DFT results

[HSE] cubic CdTe, Ge atom occupying a Cd lattice site (remark: a further charge may be stable): highest thermodynamically stable charge state = 2 e, lowest stable defect charge state = 0.00 e
[r2SCAN+rVV10 with HSE06 band edges] B1 PbS, Sc atom occupying a Pb lattice site (remark: a further charge may be stable; this method missed its lab check): highest thermodynamically stable charge state = 1 e, lowest stable defect charge state = 0.00 e
[DD-RSH-CAM] rhombohedral Bi2Te3 in R-3m, Br atom occupying a Te lattice site, lattice site of multiplicity 3 and Wyckoff letter a, bonded to 6 Bi, bond lengths averaging 3.27 Å (remark: this method missed its lab check): highest thermodynamically stable charge state = 1 e, lowest stable defect charge state = 0.00 e
[r2SCAN with HSE06 band edges] ordered In0.25Al0.75P in P-43m, Rh atom occupying an Al lattice site, ordered phase of the alloy (remark: a charge may not be stable): highest thermodynamically stable charge state = 2 e